compound; space group; system; method; theoretical band gap [eV]; lab value
RuTlF6; R-3m; (11-20) surface, 11.5 Å film; HSE06; 2.4; -
Zr6N5; C2/m; (1 1 0) face, 9.3 Å film; r²SCAN; 0.0; -
Cs2AuCdO; P2_1/m; (0 1 0) face, 9.7 Å film; HSEsol; 0.8; -
Nb5Cr4Fe; P4/mmm; -; r2SCAN+rVV10; 0.0; -
MgZnS2; I-42d; (110) surface, 3.9 Å film; PBEsol; 3.1; -
Ir2Ni; I4/mmm; (001) surface, 10.8 Å film; vdW-DF-C09; 0.0; -
YCuO2; C2/m; -; r²SCAN; 3.0; YCuO2 (phase not stated): optical gap = 3.5 eV
In2Sb4Te9; Cm; 2D sheet, 1 layer; HSE06+D3; 0.9; -